Calculated properties

SevenNet-0 (machine-learned potential) gives HfTi3N4 (space group C2/m) (+2.4% biaxial strain in the (100) plane, other dimensions held) an elastic strain energy of 22.27 meV atom⁻¹ and a half-trace of the in-plane stress tensor (compression negative) of 14.10 GPa.